O incorporated on the N sublattice next to S incorporated on the N sublattice in c-boron nitride (in the q = 0 charge state) was studied in r²SCAN (remark: such values missed their lab check, which had only other elements), where its initial-state B 1s binding-energy shift from the perfect crystal (one atom 5.0 Å from the defect's centre) equals -0.65 eV.